DFT results

monoclinic BiMg₂Ba₄AsSb₂ in Pm was studied in r2SCAN, where its formation energy from the elements equals -1.1 eV/atom.
orthorhombic ordered Cd₀.₅Mg₀.₅Te in Pmm2 was studied in MACE-MPA-0 (machine-learned potential), where its formation energy from the elements equals -0.7 eV/atom.